First-principles data

DFT-HSE06 run on monoclinic ordered LiTa₀.₅Nb₀.₅O₃ (C2, no. 5) finished: theoretical band gap = 5.27 eV
DFT-PBEsol run on monoclinic Nb₆O₃Si₂C (C2, no. 5) finished: density = 7.318 g/cm³, mean distance to the nearest neighbour = 2.264 Å, lattice constant a = 4.380 Å, lattice constant b = 10.73 Å, lattice constant c = 6.670 Å, β of the conventional cell = 102.7 °
DFT-PBEsol run on orthorhombic titanium molybdenum nitride TiMo₃N₂ (Imm2, no. 44) finished: volume = 11.7 Å³/atom
WC run on L21 VCo₂Al (1 1 0), film thickness 8.0 Å finished: density of states within about 0.2 eV of the Fermi level = 0.827 states/eV per atom, spin polarisation near the Fermi level = 20.23 %, largest spin moment on one atom = 0.380 μB